First-principles data

Crystal; Symmetry; Theory; Remark; Result
Rb4InGe3Br12; Im-3m, No. 229; r2SCAN+rVV10; -; "EFG tensor eigenvalue Vzz for Rb 0.28 ×10²¹ V/m²; EFG asymmetry parameter η at the Rb site 0.00; magnitude of CQ(Rb) 0.894 MHz; highest nuclear quadrupole resonance frequency of rubidium 0.447 MHz; EFG tensor eigenvalue Vzz for In 0.00 ×10²¹ V/m²; EFG tensor eigenvalue Vzz for Ge -2.99 ×10²¹ V/m²"
Ba2HfZrSe6; Fm-3m; r2SCAN+rVV10; -; "EFG tensor eigenvalue Vzz for Ba 0.00 ×10²¹ V/m²; EFG tensor eigenvalue Vzz for Hf 0.00 ×10²¹ V/m²; EFG tensor eigenvalue Vzz for Zr 0.00 ×10²¹ V/m²; EFG tensor eigenvalue Vzz for Se 2.53 ×10²¹ V/m²; EFG asymmetry parameter η at the Se site 0.00"
Na2Sc2Bi2O; I4/mmm, No. 139; r2SCAN; -; "wavelength of the dip in reflectivity 600 nm; dip reflectivity R_dip 28 %"
NdVO3; P-1; r2SCAN+U; "4f levels left out; 4f moments left out"; "band-gap shift per unit pressure -7.0 meV/GPa; theoretical volumetric deformation potential of the energy gap 1.29 eV; theoretical derivative of the smallest direct gap with respect to ln V 1.26 eV; logarithmic volume derivative of the magnetic moment 0.30; bulk modulus 185 GPa"
C10H14Cl2CoN2O2; P-1, No. 2; r2SCAN+rVV10; -; "mean net atomic charge of N from Bader analysis -1.34 e; mean net atomic charge of H from Bader analysis 0.24 e; mean net atomic charge of Co from Bader analysis 1.36 e; mean net atomic charge of C from Bader analysis 0.20 e; mean net atomic charge of O from Bader analysis -1.24 e; mean net atomic charge of Cl from Bader analysis -0.73 e"
MgPt2RhO6; Cmmm, No. 65; r2SCAN; -; "interband ε2 at 0.5 eV 2.1; interband ε2 at 0.75 eV 1.7; interband ε2 at 1 eV 2.1; interband ε2 at 1.25 eV 2.0; interband ε2 at 1.5 eV 2.8; interband ε2 at 2 eV 4.6"
LiAcOI2; P4/nmm, No. 129; r2SCAN shifted to the HSE06 gap with spin–orbit coupling; -; "n(0) 2.04; electronic dielectric constant 4.17; refractive index at a wavelength of 589 nm 2.10; long-wavelength birefringence 0.032; birefringence (λ = 589 nm) 0.034; Abbe number Vd 27"
ordered Ti2Ga2.5Al0.5; P4/m, No. 83; r2SCAN; -; "interband ε2 at 0.5 eV 55; interband ε2 at 0.75 eV 35; interband ε2 at 1 eV 29; interband ε2 at 1.25 eV 27; interband ε2 at 1.5 eV 24; interband ε2 at 2 eV 20"
La3AlGe3; Imm2, No. 44; r2SCAN; -; cell volume per atom 26 A^3/atom
C20H11Br2NO2; P-1, No. 2; r2SCAN+rVV10; -; "mean Bader basin volume V_Bader of C 10.0 Å3; mean Bader basin volume V_Bader of H 6.6 Å3; mean Bader basin volume V_Bader of O 15.0 Å3; mean Bader basin volume V_Bader of N 17.0 Å3; mean Bader basin volume V_Bader of Br 35.8 Å3"
Zr4Re2N; Fd-3m, No. 227; r2SCAN; -; "unscreened free-carrier plasma energy ħω_p 2.30 eV; lowest plasmon frequency 20.17 eV; −ε1/ε2 at 633 nm 0.03; solar absorptance of an opaque sample 39 %; daylight transmission at 10 nm thickness 16 %; ⟨ε2^inter⟩ (800–2500 nm) 48"
TiPdAuAl; F-43m, No. 216; r2SCAN; -; "interband ε2 at 3 eV 14; interband ε2 at 5 eV 11"
SrCu3S3; P63/m, No. 176; r2SCAN; -; "interband ε2 at 0.5 eV 14; interband ε2 at 0.75 eV 12; interband ε2 at 1 eV 8.1; interband ε2 at 1.25 eV 1.9; interband ε2 at 1.5 eV 0.35; interband ε2 at 2 eV 0.72"
SrCu3Si2; C2/m; r2SCAN; -; "L* 76; a* 2; CIELAB b* (+ yellow, − blue) 9; CIELAB chroma C* 9"
C20H14O10Zn; P-1; r2SCAN+rVV10; -; "stiffness matrix element C44 5.0 GPa; stiffness matrix element C55 13.6 GPa; stiffness matrix element C66 13.4 GPa; stiffness matrix element C14 2.5 GPa; stiffness matrix element C15 -1.9 GPa; stiffness matrix element C16 -8.8 GPa"
Ba3BiN2; Cmcm, No. 63; r2SCAN+rVV10 shifted to the HSE06 gap; -; "n(0) 3.02; electronic dielectric constant 9.14; refractive index at a wavelength of 589 nm 3.76; long-wavelength birefringence 0.224; birefringence (λ = 589 nm) 0.624; direct absorption edge (α = 1 μm⁻¹) 1.37 eV"
barentsite (Na7Al(CO3)2(HCO3)2F4); -; r2SCAN; -; "stiffness matrix element C11 85.8 GPa; stiffness matrix element C12 38.2 GPa; stiffness matrix element C13 32.7 GPa; stiffness matrix element C22 86.4 GPa; stiffness matrix element C23 29.4 GPa; stiffness matrix element C33 150 GPa"
NiPdCuGa; F-43m, No. 216; r2SCAN; -; "shortest Ni–Cu bond length 2.54 Å; shortest Ni–Ga bond length 2.54 Å; shortest Pd–Cu bond length 2.54 Å"
Fe3NiIr4; I4/mmm, No. 139; r2SCAN; -; "EFG tensor eigenvalue Vzz for Ni 0.89 ×10²¹ V/m²; EFG asymmetry parameter η at the Ni site 0.60; magnitude of CQ(Ni) 3.50 MHz; highest nuclear quadrupole resonance frequency of nickel 1.85 MHz"
RbLiPbO2; C2/m; r2SCAN with spin–orbit coupling; -; "valence-band spin splitting 0.00 meV; VB spin-splitting coefficient α 0.00 eV Å; spin-splitting energy ΔE (CB) 0.00 meV; CB spin-splitting coefficient α 0.00 eV Å"
CaNi2Ga9; P6/mmm, No. 191; r2SCAN; -; "mean net atomic charge of Ca from Bader analysis 1.41 e; mean net atomic charge of Ni from Bader analysis -0.63 e; mean net atomic charge of Ga from Bader analysis -0.02 e"
La2Pa2Se7; Imm2, No. 44; r2SCAN+rVV10; -; "shortest Pa–Se bond length 2.83 Å; shortest La–Se bond length 2.92 Å"
C18H13BrS; P-1, No. 2; r2SCAN+rVV10; -; cell volume per atom 10 A^3/atom
Sc4Ag3In2; C2/m; r2SCAN; -; "mean Bader basin volume V_Bader of Sc 12.9 Å3; mean Bader basin volume V_Bader of Ag 25.5 Å3; mean Bader basin volume V_Bader of In 28.3 Å3"
MnHf3N4; I4/mmm, No. 139; HSE06; -; theoretical E_gap 0.0 eV
Au3In2Ga; C2/c; r2SCAN; -; "abs. cross section per particle volume (small sphere in water, 400–700 nm) 8.0 μm²/μm³; abs. cross section per particle volume (small sphere in water, 700–1350 nm) 1.9 μm²/μm³"
CmS2; P21/c, No. 14; r2SCAN shifted to the HSE06 gap; -; "n(0) 2.95; electronic dielectric constant 8.73; refractive index at a wavelength of 589 nm 3.40; long-wavelength birefringence 0.381; birefringence (λ = 589 nm) 0.788; direct absorption edge (α = 1 μm⁻¹) 2.17 eV"
MgTi5N6; C2/m, No. 12; r2SCAN; -; "R at λ = 450 nm 15 %; R at λ = 550 nm 28 %; R at λ = 633 nm 69 %; R at λ = 650 nm 73 %"
VCr3As4; P2/m, No. 10; r2SCAN; -; density of electronic states at εF 0.37 per eV per atom
C4H12Br4CuN2; C2/c; r2SCAN+rVV10; -; "EFG tensor eigenvalue Vzz for N -1.68 ×10²¹ V/m²; EFG asymmetry parameter η at the N site 0.73; magnitude of CQ(N) 0.832 MHz; highest nuclear quadrupole resonance frequency of nitrogen 0.776 MHz; EFG tensor eigenvalue Vzz for Cu -15.1 ×10²¹ V/m²; EFG asymmetry parameter η at the Cu site 0.42"
gadolinium iodide; C2/m, No. 12; r2SCAN+rVV10 shifted to the HSE06 gap; -; "refractive index at 589 nm normal to the ab plane 2.11; refractive index along the a axis at 589 nm 2.15; refractive index for 589 nm light polarised parallel to the b-axis 2.15"
Ba2La2Bi2P; I4/mmm; r2SCAN+rVV10; -; "wavelength of the dip in reflectivity 430 nm; dip reflectivity R_dip 35 %"